First-principles data

DFT-r2SCAN run on 4H-SiC (P63mc) with Ge on 1.56% of the C sites (7.6×10²⁰ cm⁻³), periodic array of neutral dopants, site beside 4 Si (quasi-cubic), at the undoped r2SCAN lattice, site symmetry 3m, no spin-orbit coupling (remark: not checked against measurements; another form is close in energy, and other methods may prefer it) finished: calculated doped-supercell band gap (filled to empty bands, sampled k-points) = 2.136 eV